Calculated properties

* K5IBr4 in I4/mmm, #139: r2SCAN+rVV10 hole effective mass in the ab plane 1.3 m_0
* C8H20Cl4O6Tc in Fdd2, #43: r2SCAN+rVV10 hole effective mass along the c axis 5.2 m_0, a-axis hole effective mass 25 m_0
* Rb2Ti(BO3)2 in R-3m, #166: r²SCAN hole effective mass in the ab plane 1.1 m_0
* Ba4SiI4 in C2/m, #12: r2SCAN+rVV10 hole mass along the b-axis 0.72 m_0
* BaGd2S4 in Pnma, #62: r2SCAN+rVV10 a-axis hole effective mass 0.63 m_0, hole effective mass along the c axis 1.8 m_0, hole mass along the b-axis 2.5 m_0
* Rb2Pu2HfSe6 in C2/m: r2SCAN+rVV10 a-axis hole effective mass 0.29 m_0, hole mass along the b-axis 0.98 m_0, hole effective mass perpendicular to the ab plane 27 m_0
* K2SiS4 in C2/m, #12: r2SCAN+rVV10 hole mass along the b-axis 0.52 m_0, hole effective mass along the c axis 4.3 m_0, mh* (⊥ bc plane) 32 m_0
* NbV2O6 in P1, #1: r2SCAN+U hole effective mass at 11° from the normal to the bc plane 12 m_0, hole effective mass at 6 degrees from the direction perpendicular to the ab plane 36 m_0, mh* (7° from b) 47 m_0